Computed values

r2SCAN predicts that the point defect V_Pt^{0} (site 1 of 3) in Mg2Pt4AlSi3 (magnesium platinum aluminum silicide) in P-4m2, no. 115 (40 atoms/cell) has a mean outward relaxation of the nearest neighbours around the defect of -0.060 Å and a maximum host-atom displacement of 0.114 Å. r2SCAN gives a neutral Zr vacancy (site 2 of 2) in Zr2TiMo3N6 in P312 (36-atom cell) a mean outward relaxation of the nearest neighbours around the defect of 0.041 Å and a maximum host-atom displacement of 0.205 Å. r2SCAN predicts that the point defect B_Fe^{0} (site 1 of 3) in Fe7B3 (iron boride) in P63mc, no. 186 (40 atoms/cell) has a mean outward relaxation of the nearest neighbours around the defect of -0.115 Å and a maximum host-atom displacement of 0.210 Å. r2SCAN predicts that a neutral Al-on-Mg antisite (14-fold site) in CaMg8Al4 in C2/m (26-atom cell) has a mean outward relaxation of the nearest neighbours around the defect of -0.025 Å and a maximum host-atom displacement of 0.092 Å. r2SCAN predicts that the point defect V_C^{0} (site 1 of 2) in Hf4AlC3 (hafnium aluminum carbide) in P63/mmc, no. 194 (48 atoms/cell) has a mean outward relaxation of the nearest neighbours around the defect of 0.096 Å and a maximum host-atom displacement of 0.097 Å. r2SCAN predicts that the point defect Ga_As^{0} (site 4 of 4) in Ga3B5N4As4 in Cm, no. 8 (32 atoms/cell) (remark: doubtful: the result may have an error that comes from the set-up or the analysis) has a mean outward relaxation of the nearest neighbours around the defect of 0.216 Å. r2SCAN predicts that the point defect V_Cu^{0} (site 2 of 3) in intermetallic ZrCu9Zn2 in C2/m, no. 12 (36 atoms/cell) has a mean outward relaxation of the nearest neighbours around the defect of -0.151 Å and a maximum host-atom displacement of 0.243 Å. PBEsol predicts that the point defect V_Al^{0} (site 3 of 3) in In2Al5Sb7 (indium aluminum antimonide) in I-4m2, no. 119 (28 atoms/cell) has a mean outward relaxation of the nearest neighbours around the defect of -0.395 Å and a maximum host-atom displacement of 0.496 Å. r2SCAN predicts that a neutral Mn-on-V antisite (site 1 of 2) in Mn2V3O8 in C2/m (26-atom cell) has a mean outward relaxation of the nearest neighbours around the defect of -0.017 Å and a maximum host-atom displacement of 0.039 Å. r2SCAN gives a neutral Y-on-Ga antisite (8-fold site) in YRh4NiGa2 in P4/mmm (32-atom cell) a mean outward relaxation of the nearest neighbours around the defect of 0.104 Å and a maximum host-atom displacement of 0.110 Å. HSE06 predicts that the point defect v_O^{0} (3-fold site) in BaVS2O8 in R-3, no. 148 (36 atoms/cell) has a mean outward relaxation of the nearest neighbours around the defect of -0.320 Å and a maximum host-atom displacement of 0.684 Å. r2SCAN+rVV10 gives a neutral Te vacancy (site 1 of 4) in TiMo2Se2Te4 in P3m1 (36-atom cell) a mean outward relaxation of the nearest neighbours around the defect of -0.078 Å and a maximum host-atom displacement of 0.103 Å.